Simulation summary

According to r2SCAN+rVV10, Mg2CdSe3 (space group Cc) has a high-frequency edge of the phonon DOS of 327 1/cm, a highest long-wavelength LO phonon frequency ωLO of 327 1/cm, a DOS-weighted average phonon frequency ωav of 170 1/cm, a Debye temperature θD from the average phonon frequency of 326 K, a max. phononic bandgap width of 83 1/cm and a ZPE of 31.6 meV atom⁻¹.

At the r2SCAN and HSE06 level, ZnIrF6 (space group R-3) shows a total (electronic + ionic) dielectric constant of 5.6.

At the r²SCAN level, rock-salt calcium oxide (space group Fm-3m) shows a temperature derivative of the conduction band minimum energy at 300 K without thermal expansion of -0.05 meV/K, a zero-point renormalization of the conduction band minimum at fixed lattice parameters of -144 meV and a fixed-lattice ΔE_CBM(300 K) of -144 meV.

According to r2SCAN+rVV10 and r2SCAN, Ga2AlAsSe3 (space group Cm) (remark: signs depend on the cell's orientation) has an e31 coefficient of 0.06 C/m2, an e32 coefficient of 0.10 C/m2, an e33 coefficient of 0.01 C/m2 and an e35 coefficient of -0.01 C/m2.

At the HSE level, Hg2ZnS3 (space group P3m1) shows a high-frequency relative permittivity of 6.92, a refr. index of 2.63, a birefringence of 0.051, a below-gap reflectance of 0.202 and an electronic polarizability of 22.6 Å³ per formula unit.

At the r²SCAN level, La2Cu2O2TeSe (space group P4mm) (remark: has imaginary modes) shows a most imaginary phonon frequency of -12 1/cm, a high-frequency edge of the phonon DOS of 526 1/cm and a highest long-wavelength LO phonon frequency ωLO of 526 1/cm.

According to r²SCAN, Gd6BiO12 (space group R-3) (600 K) (remark: metallic, and in good metals electrons carry most of the heat; the lattice part leaves out scattering by electrons, so may be too high) has a κL along a in a single 100 nm grain of 2.3 W/m-K, a grain-interior phonon thermal conductivity parallel to b at 100 nm grain size of 2.3 W/m-K and a phonon thermal conductivity in the c direction inside one 100 nm grain of 2.5 W/m-K.

According to r²SCAN, YAlS3 (space group Pnma) has a √⟨u_a²⟩ of Y at 298 K of 0.079 Å, a r.m.s. amplitude of vibration of yttrium parallel to the b axis at 298 K of 0.099 Å, an rms displacement of Y along c at 298 K of 0.094 Å, a √⟨u_a²⟩ of Al at 298 K of 0.098 Å, a r.m.s. amplitude of vibration of aluminum parallel to the b axis at 298 K of 0.085 Å and an rms displacement of Al along c at 298 K of 0.091 Å.